Computed values

Q: What does r2SCAN+rVV10 give for Ti-site-substituted BaTiO3 in the perovskite structure (3 Zr per 8 f.u.) (one quasi-random cell, stress-free) (remark: not checked against measurements)?
A: The energy relative to 0.625 perovskite BaTiO3 + 0.375 perovskite BaZrO3 is 28.9 meV per formula unit.